Computed values

Compound; System; Method; Remark; Result
InP (F-43m) with Sc on 6.25% of the In sites (1.2×10²¹ cm⁻³); periodic array of neutral dopants, at the undoped r2SCAN+rVV10 lattice; DFT-r2SCAN; not checked against measurements; "average linear lattice strain if the cell were allowed to relax 0.047 %; relative change in lattice parameter per unit dopant concentration 0.38 Å^3; calculated change in E_g due only to the lattice strain from the dopants -0.008 eV"
heavily yttrium-doped GaN (P63mc, 2.78% of the gallium replaced, 1.2×10²¹ dopant atoms/cm³); periodically doped with neutral impurities, r2SCAN cell parameters from before doping; DFT-r2SCAN; not checked against measurements; "average linear lattice strain if the cell were allowed to relax 0.464 %; eigenstrain along the c axis 0.344 %; eigenstrain perpendicular to the c axis 0.523 %; relative change in lattice parameter per unit dopant concentration 3.80 Å^3; calculated change in E_g due only to the lattice strain from the dopants -0.087 eV"
hexagonal WS2 (2H, P63/mmc) with 6.25% Te occupancy of the S site (2.3×10²¹ Te atoms/cm³); layered bulk, ordered array of neutral dopants, undoped r2SCAN+rVV10 cell; r2SCAN+rVV10; not checked against measurements; "average linear lattice strain if the cell were allowed to relax 1.175 %; eigenstrain along the c axis 2.432 %; eigenstrain perpendicular to the c axis 0.547 %; relative change in lattice parameter per unit dopant concentration 5.11 Å^3; calculated change in E_g due only to the lattice strain from the dopants 0.120 eV"
Be-substituted InAlP2 (P-4m2, 3.12% of Al atoms replaced, dopant density 3.4×10²⁰ cm⁻³); periodically doped ordered alloy, neutral impurities, r2SCAN cell parameters from before doping; DFT-r2SCAN; not checked against measurements; "average linear lattice strain if the cell were allowed to relax -0.125 %; eigenstrain along the c axis 0.022 %; eigenstrain perpendicular to the c axis -0.199 %; relative change in lattice parameter per unit dopant concentration -3.68 Å^3; calculated change in E_g due only to the lattice strain from the dopants -0.014 eV"